First-principles data

Crystal  Functional  Energy referenced to the starting point [eV]
(001) face of silicon after addition of 3 Cl, 1 P and 1 Si (structure no. 480666)  Ours   (PBEsol)  -0.32